| Crystal | Symmetry | Case | Functional | Result |
|---|---|---|---|---|
| Cu₄PtCo₃ | P2/m | -0.8% (001) biaxial strain | r²SCAN | longest Pt–neighbour distance in the first coordination sphere 2.620 Å; ε⊥ (normal to the (001) plane) 1.313 % |
| PtIr₃Nb₄ | P2/m | P = 5 GPa | r²SCAN | longest Pt–neighbour distance in the first coordination sphere 2.835 Å; volume change -1.781 % |